First-principles data

| Compound | Space group | Method | Result |
|---|---|---|---|
| YCo<sub>4</sub>B (yttrium cobalt boride) | P6/mmm | r²SCAN | theoretical density 7.54 g/cc; ΔE vs. competing phases 57 meV/atom; cohesive energy of the solid 5.08 eV/atom; DOS at E<sub>F</sub> 0.57 per eV per atom |
| V<sub>3</sub>Si<sub>2</sub>O<sub>8</sub> | Pc | r2SCAN+U | K<sub>0</sub> 186 GPa |
| SnGeTe2 | Pm | derived from HSE06, and from the study of doping limits (r2SCAN+rVV10, against HSE06's band edges) | Fermi energy range ΔE<sub>F</sub> between the two doping limits 0.42 eV |
| VKSi<sub>2</sub>O<sub>6</sub> | C2/c | r2SCAN+U | theoretical density 3.52 g/cc; ΔE vs. competing phases 11 meV/atom |